Compound, Functional, Remark, Calculated band gap E_g excluding band-tail states [eV]
amorphous As–Te (31 at.% As and 69 at.% Te), DFT-HSE06, a learned potential made the glass, 1.27